{"compound": "cubic Al3 Sc1", "space_group": "Pm-3m", "system": "L12 structure, shear along [11-2] on (111) at a constant pressure of 8 GPa, other stresses relaxed, stress and strain taken relative to the hydrostatic state", "method": "DFT-r2SCAN", "relative volume change at 19.5% shear strain [%]": 1.7, "relative volume change at 21% shear strain [%]": 1.9, "relative volume change at 21.9% shear strain [%]": 2.0, "relative volume change at 22.8% shear strain [%]": 2.1, "relative volume change at 24.5% shear strain [%]": 2.2}
{"compound": "hexagonal Co", "space_group": "P63/mmc", "system": "uniaxial strain ε_zz, z ⊥ (0001), ε_xx = ε_yy = ε_xy = 0", "method": "DFT-PBEsol", "volume change at 1.2% tensile strain [%]": 1.2, "volume change at 3% tensile strain [%]": 3.0, "volume change at 6% tensile strain [%]": 6.0, "volume change at 9% tensile strain [%]": 9.0}